Calculated properties

| Crystal | Symmetry | Case | Functional | Result |
|---|---|---|---|---|
| Ni4SrB | P6/mmm | - | DFT (r2SCAN) | bulk modulus 137 GPa |
| SrGe4O9 | P321 | Cr(Ge) center | the study of a defect (r²SCAN, against HSE06's band edges) | defect's formation energy in mid-gap, under the growth that favours it 0.62 eV |
| InMoB | Cmmm | - | DFT (r2SCAN) | net magnetic moment 0.00 μB per atom |
| W4Ti3C7 | R3 | - | DFT (r2SCAN) | formation energy -0.40 eV per atom |
| TcAlSi23O47 | P1 | - | DFT (r2SCAN) | volume 12.9 Å³ per atom |
| ordered LiTe0.5S1.5 | P2_1/c | - | the study of doping limits (r²SCAN, against HSE06's band edges) | n-type doping limit below the conduction-band bottom 0.14 eV |
| defect chalcopyrite CdGa2S4 | I-4 | (211) surface | r²SCAN+rVV10 | surface energy 0.72 J/m² |
| MgCuTeSe3O10 | P-1 | - | r²SCAN+U+rVV10 | volume 13.4 Å³ per atom |